First-principles data

According to PBEsol, Al4SnSiO10 in Amm2 has a ΔHf of -2.70 eV atom⁻¹. According to rev-vdW-DF2, a nanosheet of Bi2SnSe4 has a ΔHf of -0.34 eV atom⁻¹. At the PBE+U level, MgCr2Nb2O9 in Cmc21 shows a ΔHf of -2.71 eV atom⁻¹. At the r2SCAN level, Zn3S2Se in No. 156 shows a ΔHf of -0.94 eV atom⁻¹. According to PBE, W2VTiN2 in No. 21 has a ΔHf of -0.63 eV atom⁻¹. At the PBE level, 51R-SiC in R3m shows a ΔHf of -0.27 eV atom⁻¹. In the lab, SiC (3C, F-43m) shows a formation enthalpy of -62.7 kJ/mol (298 K). At the rev-vdW-DF2 level, SnO in Pmn21 shows a ΔHf of -1.37 eV atom⁻¹. When SnO (romarchite, P4/nmm) is measured, the formation enthalpy is -285.9 kJ/mol. According to PBE, Al2Ga3InSb6 in No. 156 has a ΔHf of -0.14 eV atom⁻¹. According to PBE, PtCoB in No. 46 (remark: doubtful: it includes the strain energy of another functional's geometry) has a ΔHf of -0.04 eV atom⁻¹. At the PET-OMAD-S (machine-learned potential) level, InCuAu2Sb in No. 156 shows a ΔHf of -0.03 eV atom⁻¹. According to PBEsol, FePtNi2 in F-43m (remark: doubtful: a missing or small moment may come from starting with too little spin, or none) has a ΔHf of 0.23 eV atom⁻¹. At the optB86b-vdW level, WNbSe4 in No. 187 shows a ΔHf of -0.69 eV atom⁻¹. At the PBEsol level, AlYN2 in No. 156 shows a ΔHf of -1.33 eV atom⁻¹. According to PBEsol+D3(BJ), ordered AlTe0.25Se0.375S0.375 in No. 8 (remark: doubtful: it includes the strain energy of another functional's geometry) has a ΔHf of -0.57 eV atom⁻¹. At the PET-OMat-S (machine-learned potential) level, SnTaS2Se2 in No. 187 (remark: doubtful: it includes the strain energy of another functional's geometry) shows a ΔHf of -0.42 eV atom⁻¹. According to PBE, NiPtRu2Si4 in No. 6 has a ΔHf of -0.60 eV atom⁻¹. According to PBEsol, Be2LiBO3F2 in No. 155 has a ΔHf of -2.76 eV atom⁻¹. At the LDA level, Ni3CoSi8 in No. 221 (remark: doubtful: it includes the strain energy of another functional's geometry) shows a ΔHf of -0.53 eV atom⁻¹. According to PBEsol, SnGeCS in No. 160 has a ΔHf of 0.62 eV atom⁻¹. According to r2SCAN, ordered Ge0.125Si0.875 in No. 215 has a ΔHf of 0.00 eV atom⁻¹. According to PBE, PbTl2O3 in No. 63 (remark: doubtful: it includes the strain energy of another functional's geometry) has a ΔHf of -0.68 eV atom⁻¹. At the LDA level, GaAgCl2Br2 in No. 12 (remark: doubtful: it includes the strain energy of another functional's geometry) shows a ΔHf of -0.92 eV atom⁻¹. At the PET-OMAD-S (machine-learned potential) level, AlTlHgTe4 in No. 82 shows a ΔHf of -0.21 eV atom⁻¹. According to PBEsol, InCoMn in No. 216 has a ΔHf of 0.79 eV atom⁻¹. According to PBE+D3(BJ), NbSbBr in No. 160 has a ΔHf of -0.37 eV atom⁻¹. According to r2SCAN, Ta2S5 in No. 139 has a ΔHf of -0.62 eV atom⁻¹. At the r2SCAN level, ordered GaTe0.5S0.5 in No. 69 shows a ΔHf of -0.35 eV atom⁻¹. According to PET-OMat-S (machine-learned potential), ZrWMo2N4 in P-3m1 has a ΔHf of -0.62 eV atom⁻¹. At the PET-OMat-S (machine-learned potential) level, In3YN4 in No. 47 shows a ΔHf of -0.26 eV atom⁻¹. At the r2SCAN level, HfCu3TlSe4 in No. 215 (remark: doubtful: it includes the strain energy of another functional's geometry) shows a ΔHf of -0.52 eV atom⁻¹. At the PBEsol level, Si4GeC2Sn in Cm shows a ΔHf of 0.45 eV atom⁻¹. According to r2SCAN, hafnium(IV) silicate in No. 26 (remark: doubtful: it includes the strain energy of another functional's geometry) has a ΔHf of -3.28 eV atom⁻¹. In the lab, HfSiO4 (hafnon (zircon structure), I41/amd) shows a formation enthalpy of -2050.6 kJ/mol (298 K, drop solution calorimetry).